HfCrCo (space group Amm2, orthorhombic), neutral hafnium vacancy (next to 5 Co, 7 Cr and 4 Hf), 36-atom supercell, referenced to the pure elements by PET-OMat-S (machine-learned potential) -> E_f 3.42 eV
In4Sb3Se (space group I-42m, tetragonal), neutral indium antisite on the selenium site, 32-atom supercell, referenced to the pure elements by HSE (remark: doubtful: it includes the strain energy of another functional's geometry) -> E_f 0.10 eV
Hf5MoN6 (space group P-6m2, hexagonal), neutral hafnium vacancy (site 3 of 3), 48-atom supercell, referenced to the pure elements by HSE (remark: doubtful: it includes the strain energy of another functional's geometry) -> E_f 1.86 eV
Th3P4-type Pa3As4, neutral arsenic vacancy, supercell of 28 atoms, under arsenic-rich conditions by GGA-PBEsol -> E_f 3.26 eV
Na2PbMnCl6 (space group R3, rhombohedral), neutral manganese antisite on the chlorine site (site 2 of 2), 30-atom supercell, referenced to the pure elements by r²SCAN+rVV10 -> E_f 5.32 eV
La2Pt3Zn2 (space group P2_1/m, monoclinic), neutral lanthanum self-interstitial, 28-atom supercell, referenced to the pure elements by PET-MAD-S 1.6 (machine-learned potential) -> E_f 3.02 eV
HfTaW2Si2 (space group Fmm2, orthorhombic), neutral tantalum antisite on the tungsten site, 36-atom supercell, referenced to the pure elements by HSE (remark: doubtful: it includes the strain energy of another functional's geometry) -> E_f -0.93 eV
HfNbTi2O8 (space group Immm, orthorhombic), neutral oxygen vacancy (next to 1 Nb and 2 Ti), 36-atom supercell, referenced to the pure elements by r²SCAN -> E_f 6.13 eV
La2AgBi (space group P4/mmm, tetragonal), neutral silver antisite on the bismuth site, 32-atom supercell, referenced to the pure elements by GGA-PBEsol -> E_f 1.70 eV
V3W (space group Fm-3m, cubic), neutral vanadium antisite on the tungsten site, supercell of 32 atoms, under tungsten-rich conditions by r²SCAN -> E_f 0.23 eV
LaSc2BiO6 (space group Pmm2), neutral O vacancy (next to 2 Bi and 2 Sc), 30-atom cell, from the pure elements by HSE -> E_f 4.01 eV
La2AgAl7 (space group P4mm), neutral Al vacancy (site 4 of 5), 40-atom cell, from the pure elements by PET-OMAD-S (machine-learned potential) -> E_f 0.69 eV
CaGaAlS4 (space group Cmcm), neutral S vacancy (4-fold site), 56-atom cell, from the pure elements by GGA-PBEsol -> E_f 3.26 eV
Ga3Al5As8 (space group Pm, monoclinic), neutral arsenic vacancy (site 8 of 8), 32-atom supercell, referenced to the pure elements by PET-OMat-S (machine-learned potential) -> E_f 3.33 eV
GaSb, neutral argon interstitial, supercell of 32 atoms, under antimony-rich conditions by r²SCAN -> E_f 3.31 eV
Ga5AlN5As (space group P3, trigonal), neutral nitrogen vacancy (site 3 of 3), 36-atom supercell, referenced to the pure elements by HSE (remark: doubtful: it includes the strain energy of another functional's geometry) -> E_f 3.10 eV
Sc4SeS2 (space group R-3m, rhombohedral), neutral sulfur vacancy, 28-atom supercell, referenced to the pure elements by PET-OMAD-S (machine-learned potential) -> E_f 4.64 eV
Sc4SnBiN2 (space group P-6m2, hexagonal), neutral tin antisite on the scandium site (site 1 of 2), 32-atom supercell, referenced to the pure elements by SevenNet-l3i5 (machine-learned potential) -> E_f 3.69 eV
GaAl5P2As4 (space group P3m1, trigonal), neutral gallium antisite on the aluminum site (site 4 of 5), 48-atom supercell, referenced to the pure elements by WC (remark: doubtful: it includes the strain energy of another functional's geometry) -> E_f 0.42 eV
Ga2Al2P3Sb (space group P3m1), neutral Sb vacancy, 32-atom cell, from the pure elements by r²SCAN (remark: doubtful) -> E_f 2.17 eV
Rh3Ge2 (space group P-3m1), neutral Ge vacancy, 30-atom cell, Ge-rich by HSE (remark: doubtful: it includes the strain energy of another functional's geometry) -> E_f 3.93 eV
Ge6C (space group R3m, rhombohedral), neutral germanium vacancy (site 2 of 12), supercell of 42 atoms, under carbon-rich conditions by HSE (remark: doubtful: it includes the strain energy of another functional's geometry) -> E_f 2.73 eV
Zr3TiC2Sn2 (space group P3m1, trigonal), neutral zirconium vacancy (site 2 of 3), 32-atom supercell, referenced to the pure elements by HSE (remark: doubtful: it includes the strain energy of another functional's geometry) -> E_f 4.34 eV
Sr2PdPt3Sb4 (space group P-4m2), neutral Pd-on-Sb antisite (site 3 of 3), 30-atom cell, from the pure elements by r²SCAN -> E_f 1.74 eV